Simulation summary

Formula & Symmetry & System & Theory & Result \\
\hline
Y₂InAl₂N₅ & R3m & - & MACE-MPA-0+D3(BJ) (machine-learned potential) & formation energy from the elements -1.07 eV/atom \\
AuSn & P63/mmc & on the lattice of PtSn & PW91 & lowest Γ-point phonon frequency excluding acoustic modes (imaginary reported as negative) 80.56 1/cm \\